First-principles data

* ordered AlSb0.5As0.5 (P-4m2), chlorine interstitial defect (Cl_i), an ordered alloy: hybrid DFT (HSE06) distance from the Cl atom to its nearest neighbour, Al (charge +1) 2.26 Å, distance from the Cl atom to its nearest neighbour, Al (charge -1) 2.44 Å